Computed values

ilmenite NaBiO3 (space group R-3) by r2SCAN -> electronic permittivity 4.01, lowest optical vibration 99 cm⁻¹, highest vibration at Γ, with the longitudinal shift 581 cm⁻¹, frequency of Na in step with its own copies 191 cm⁻¹
tetragonal TaO2F (space group P4/mmm) by r2SCAN -> electronic permittivity 4.17
orthorhombic NaBeN (space group Cmce) by r2SCAN -> electronic permittivity 4.03, lowest optical vibration 92 cm⁻¹, highest vibration at Γ, with the longitudinal shift 1068 cm⁻¹, polar coupling factor 1/ε∞ − 1/ε0 0.133
cubic Sc3Ga3Al2O12 (space group Ia-3d) by PBEsol -> electronic permittivity 4.33, lowest optical vibration at Γ 93 cm⁻¹, highest vibration at Γ, with the longitudinal shift 799 cm⁻¹, mean frequency of the polar vibrations 164 cm⁻¹